Calculated properties

[HSE06 on r2SCAN+rVV10 geometries] Zr in place of Hf at the 180° domain wall on (010) in polar orthorhombic (Pca21) HfO2, with the tetragonal pattern kept and the polar layers in register, charge 0, defect at (0, 0, 0) of the non-polar parent's cell, one defect per 53 Å² of wall (remark: not checked against measurements): binding energy to the wall (positive if they attract) = 0.022 eV, size of its energy difference between the two domains = 0.001 eV
[r2SCAN on r2SCAN+rVV10 geometries] a vacancy of O at the 180° domain wall on (100) in polar orthorhombic (Pca21) Hf0.5Zr0.5O2, with the tetragonal pattern reversed and the polar layers in register, cations ordered in planes that alternate along c, charge 0, defect at (0.25, 0.25, 0.25) of the non-polar parent's cell, 4-fold O site, one defect per 51 Å² of wall (remark: not checked against measurements): binding energy to the wall (positive if they attract) = 0.099 eV, size of its energy difference between the two domains = 0.026 eV
[r2SCAN+rVV10] Be impurity replacing Hf at the 180° DW on (010) in the polar o-phase (Pca2_1) of Hf0.5Zr0.5O2, X_2^- mode changes sign across the DW, polar layers unshifted (locally Pbca), [001] layered cation ordering, q = -2, site (0, 0, 0) in the nonpolar reference cell, 1 defect/53 Å² of DW (remark: not checked against measurements; the two domains differ here, though by symmetry they shouldn't; uncorrected for its images' field, which can attract the wall): binding energy to the wall (positive if they attract) = 0.009 eV, size of its energy difference between the two domains = 0.035 eV
[r2SCAN+rVV10] Sr impurity replacing Hf at the 180° DW on (010) in the polar o-phase (Pca2_1) of HfO2, tetragonal order parameter of opposite sign on the two sides, polar layers in registry, local Pbca stacking, charge q = -2, defect at (0, 0, 0) referred to the nonpolar parent cell, 53 Å² of wall per defect (remark: not checked against measurements; uncorrected for its images' field, which can attract the wall): binding energy to the wall (positive if they attract) = 0.105 eV, size of its energy difference between the two domains = 0.000 eV
[LDA on r2SCAN+rVV10 geometries] Be in place of Zn at the 180° domain wall on (21-30) in wurtzite ZnO, an IDB* with a kink every 2½ cells, whose step moves those kinks, charge 0, one defect per 89 Å² of wall (remark: not checked against measurements): binding energy to the wall (positive if they attract) = 0.096 eV, size of its energy difference between the two domains = 0.001 eV
[HSE06 on r2SCAN+rVV10 geometries] B_Al substitutional defect at the 180° DW on (10-10) in wz-AlN, +4% in-plane (0001) biaxial strain, zigzag inversion domain wall IDB*, charge 0, wall coverage of one defect per 94 Å² (remark: not checked against measurements): binding energy to the wall (positive if they attract) = 0.061 eV, size of its energy difference between the two domains = 0.000 eV
[LDA on r2SCAN+rVV10 geometries] Y in place of Hf paired with a vacancy of O at the head-to-tail 90° domain wall on (011) in polar orthorhombic (Pca21) HfO2, a twin that exchanges b and c, by the operation (a,c,b), charge +1, defect at (0.5, 0, 0.5) and (0.25, -0.25, 0.75) of the non-polar parent's cell, 3-fold O site, one defect per 74 Å² of wall (remark: not checked against measurements; the periodic cell distorts the wall's potential step; the wall slides freely from some places; uncorrected for its images' field, which can attract the wall): binding energy to the wall (positive if they attract) = 0.946 eV
[PBEsol on r2SCAN+rVV10 geometries] V_N at a (10-10) 180° domain wall in wurtzite AlN, zigzag IDB*, defect charge +3 e, 1 defect/93 Å² of domain wall (remark: not checked against measurements; uncorrected for its images' field, which can attract the wall): binding energy to the wall (positive if they attract) = 0.522 eV, size of its energy difference between the two domains = 0.000 eV